Computed values

When amorphous Nb86Ge8Ti6 oxide is calculated with r²SCAN+rVV10 (remark: a learned potential made the glass), the mean coordination of the cations is 5.446, the mean bond length is 1.935 Å and the formation energy is -2.784 eV/atom.

We ran r²SCAN+rVV10 on amorphous Nb93La7 oxide (remark: a learned potential made the glass) and found that its mean coordination of the cations is 5.744, its mean bond length is 2.002 Å and its formation energy is -2.903 eV/atom.